crystal & system & method & remark & result \\
\hline
Ti–In pair (neutral atoms, isolated) & lowest state found, referenced to the free atoms & scalar-relativistic PBE0 & not checked against measurements & interatomic potential energy U(r) at r = 0.6 Å 1025.4 eV; interatomic potential energy U(r) at r = 0.7 Å 585.5 eV; interatomic potential energy U(r) at r = 0.8 Å 354.2 eV; interatomic potential energy U(r) at r = 0.9 Å 225.7 eV; interatomic potential energy U(r) at r = 1 Å 149.0 eV; interatomic potential energy U(r) at r = 1.1 Å 100.1 eV \\
Ne–I pair (neutral atoms, isolated) & lowest state found, referenced to the free atoms & scalar-relativistic r2SCAN & not checked against measurements & interatomic potential energy U(r) at r = 0.2 Å 9509.9 eV; interatomic potential energy U(r) at r = 0.25 Å 5859.6 eV; interatomic potential energy U(r) at r = 0.3 Å 3885.1 eV; interatomic potential energy U(r) at r = 0.35 Å 2712.7 eV; interatomic potential energy U(r) at r = 0.4 Å 1937.1 eV; interatomic potential energy U(r) at r = 0.45 Å 1399.6 eV \\
an isolated pair of neutral Ca and Ti atoms & lowest electronic state found, relative to the separate atoms & scalar-relativistic ωB97M-V & not checked against measurements & interatomic potential energy U(r) at r = 1.1 Å 53.64 eV; interatomic potential energy U(r) at r = 1.2 Å 36.19 eV; interatomic potential energy U(r) at r = 1.3 Å 24.46 eV; interatomic potential energy U(r) at r = 1.4 Å 16.50 eV; interatomic potential energy U(r) at r = 1.5 Å 11.18 eV; interatomic potential energy U(r) at r = 1.6 Å 7.699 eV \\
O–Cd pair (neutral atoms, isolated) & lowest state found, referenced to the free atoms & scalar-relativistic LDA & not checked against measurements & interatomic potential energy U(r) at r = 1.1 Å 30.96 eV; interatomic potential energy U(r) at r = 1.2 Å 17.55 eV; interatomic potential energy U(r) at r = 1.3 Å 9.139 eV; interatomic potential energy U(r) at r = 1.4 Å 3.948 eV; interatomic potential energy U(r) at r = 1.5 Å 0.843 eV; interatomic potential energy U(r) at r = 1.6 Å -0.912 eV \\
Sc–Cu pair (neutral atoms, isolated) & lowest state found, referenced to the free atoms & scalar-relativistic CCSD(T) & not checked against measurements; less sure, as one determinant describes the pair poorly & interatomic potential energy U(r) at r = 1.5 Å 7.220 eV \\
an isolated pair of neutral Fe and Kr atoms & lowest electronic state found, relative to the separate atoms & scalar-relativistic MP2 & not checked against measurements & interatomic potential energy U(r) at r = 0.35 Å 4283.7 eV; interatomic potential energy U(r) at r = 0.4 Å 2924.0 eV; interatomic potential energy U(r) at r = 0.45 Å 2075.4 eV; interatomic potential energy U(r) at r = 0.5 Å 1522.9 eV; interatomic potential energy U(r) at r = 0.6 Å 857.9 eV; interatomic potential energy U(r) at r = 0.7 Å 504.6 eV \\
Rh–Pb pair (neutral atoms, isolated) & lowest state found, referenced to the free atoms & scalar-relativistic ωB97M-V & not checked against measurements & interatomic potential energy U(r) at r = 0.9 Å 485.3 eV; interatomic potential energy U(r) at r = 1 Å 308.2 eV \\
Xe–Ta pair (neutral atoms, isolated) & lowest state found, referenced to the free atoms & scalar-relativistic MP2 & not checked against measurements; lacks spin-orbit coupling, which matters here & interatomic potential energy U(r) at r = 2 Å 6.521 eV; interatomic potential energy U(r) at r = 2.2 Å 2.929 eV; interatomic potential energy U(r) at r = 2.4 Å 1.376 eV; interatomic potential energy U(r) at r = 2.6 Å 0.662 eV; interatomic potential energy U(r) at r = 2.8 Å 0.328 eV; interatomic potential energy U(r) at r = 3 Å 0.160 eV \\